DFT results

Q: What does DFT (r2SCAN) give for Au migration in bulk fcc Rh (remark: this method missed its lab check)?
A: The Em of the substitutional Au–Rh vacancy pair is 1.88 eV.

Task: estimate the ωB97X-D3(BJ) result for the gas-phase silylation Cu(dmap)2 + SiHCl3 → Cu(SiCl3)(dmap) + Hdmap (Hdmap: 1-dimethylamino-2-propanol, dmap: 1-dimethylamino-2-propoxide).
Answer: length of the reacting Cu–O bond in the first reactant 1.88 angstrom, Mayer's bond order for the reacting copper-oxygen bond in the first-listed reactant 1.17, Hirshfeld stockholder charge of the first reactant's copper atom 0.57 e, H–Si bond length (reacting bond, second reactant) 1.47 angstrom and H-Si Mayer BO (reacting bond, reactant 2) 0.94

Task: estimate the harmonic transition-state theory on rev-vdW-DF2 result for the reaction AlCl3* → AlCl2* + Cl* on Al/Ir-terminated IrAl(110) precovered with 2.9 CH2CHCH2 per nm² (1.02 nm² cell) (remark: this method missed its lab check on clean surfaces' barriers; the saddle has no imaginary mode on a rigid slab; may be too fast, as any rise to the separated fragments isn't counted).
Answer: 200 °C forward rate constant, log10(k/s⁻¹) 7.1, 300 °C forward rate constant, log10(k/s⁻¹) 8.0, 400 °C forward rate constant, log10(k/s⁻¹) 8.7 and log10 of the probability of reaction per impinging gas molecule at 300 °C, provided the layer does not block it 0.0

Q: What does RPBE//rev-vdW-DF2 give for the reaction chd* → cyclo[CH2CHCHCHCHCH]* + H* on Ru(0001) precovered with 3.1 Me-amd per nm² (1.59 nm² cell, Me-amd: N,N'-dimethylacetamidinate, chd: 1,3-cyclohexadiene) (remark: it binds differently on the clean surface; the clean surface's cell may differ in width)?
A: The ΔETS relative to the clean surface (gas-phase reference for both) is 4.13 eV.

Task: estimate the DFT (r2SCAN) result for a nearest-neighbor Vac_N–B_Al pair in 2H-aluminum nitride (charge -1, C1 symmetry, atom: the defect's B, with 2 N and 2 Al as neighbours).
Answer: on-site IFC along the stiffest principal axis (rest of the lattice fixed) 20.1 eV/Å², second-largest eigenvalue of the single-atom Hessian (all other atoms frozen) 19.5 eV/Å² and on-site IFC (softest axis, other atoms fixed) 10.9 eV/Å²

Task: estimate the DFT (r2SCAN) result for near-interface O vacancy in SiO2/Ge(001) (5.3 Å into the amorphous SiO2 from interface 2, at a site bonded to 2 Si) (remark: one site in one model; one charge is only metastable; the same calculation in HSE06 missed its lab check).
Answer: energy of the +2/+1 charge transition level above the valence-band maximum of germanium -0.93 eV, energy of the +2/0 charge transition level above the valence-band maximum of germanium -2.00 eV and energy of the +1/0 charge transition level above the valence-band maximum of germanium -3.07 eV

Q: What does PBEsol ΔSCF on r²SCAN+rVV10 geometries give for a Mo atom (in Cl4HMo; bonded to H and 4 Cl) of reacted MoOCl4 (split into Cl4Mo (on H) and O (on Si)) on Si(100)-(2×1), with one H on each dimer atom (coverage 0.85 per nm²) (remark: its lab check passed, but had no case like this; its calibration, in a metal, may not carry over; other products may be lower; less sure, as electrons probably drifted into a level that the hole pulls down; about the mean of a spin-split line; less sure for a transition metal in a compound)?
A: The BE(Mo 3d5/2) relative to E_vac of the surface prior to adsorption (single-line experimental calibration) is 234.91 eV.

Task: estimate the DD-PBE0 on HSE06 geometries result for a nearest-neighbor Vac_O–Nb_Hf pair in m-hafnia (charge -3, spin 1, on the O site with 3 Hf at a mean 2.08 Å, about C1 symmetry, nucleus: O with 3 Hf at 2.07 to 2.15 Å, 2.83 Å from the atom with the most spin) (remark: the ground state is unsure).
Answer: a_iso(¹⁷O) -7.68 MHz, A_dip(¹⁷O) (A∥ = A_iso + 2A_dip) -1.16 MHz, ¹⁷O quadrupole coupling constant 1.72 MHz and ∫(ρ↑ − ρ↓) dV over the atom's Voronoi cell 0.026 electrons

Task: estimate the PBEsol on r²SCAN geometries result for dissolved Li in RhAl [Pm-3m] (rich limits set by the pure elements or spontaneous vacancies, ignoring other compounds) (remark: the same calculation in r2SCAN missed its lab check; this route is in doubt).
Answer: equilibrium activation energy Q for diffusion via Rh vacancies in the Rh-rich limit, measured from its lowest-energy site 8.65 eV and equilibrium Ea for Rh-vacancy-assisted diffusion from the ground-state site, Al-rich 3.45 eV

Task: estimate the DFT (PBEsol) result for rutile TiO2 codoped with 1 Zn_Ti and 1 W_Ti per 16 f.u. (lowest arrangement found, stress-free, space group Fmm2, the ideal rutile cell's axes a ≤ b) (remark: not checked against measurements; the cell is polar, so this may be a frozen ferroelectric's response; its symmetry isn't settled; undoped rutile TiO2 comes out much too soft; includes local shifts around the defects).
Answer: ionic polarization calculated from formal charges 2.7 μC/cm²

Q: What does DFT (r2SCAN) give for a nearest-neighbor Cl_C–Be_Si pair in 4H-silicon carbide (4H polytype, charge +1, on the C site with 4 Si at 1.89 Å and the Si site with 4 C at 1.89 to 1.90 Å, atom: Be with 3 C at 1.80 to 1.81 Å and 1 Cl at 2.25 Å, part of the defect)?
A: The Be Bader charge q (ground state) is 1.64 e.

Q: What does DFT (r2SCAN) give for cleavage through a sheet of S on Cu sites in the (111) plane of Cu [Fm-3m] (6.03 S per nm² or 1 per 3 primitive cells of the plane, neutral cell, cut between atomic planes 2.06 Å apart)?
A: The decohesion stress at 0.25 Å opening without atomic relaxation is 10.1 GPa, the decohesion stress at 0.45 Å opening without atomic relaxation is 11.8 GPa, the decohesion stress at 0.65 Å opening without atomic relaxation is 11.3 GPa, the decohesion stress at 0.9 Å opening without atomic relaxation is 9.66 GPa, the decohesion stress at 1.4 Å opening without atomic relaxation is 5.79 GPa and the decohesion stress at 2.2 Å opening without atomic relaxation is 1.96 GPa.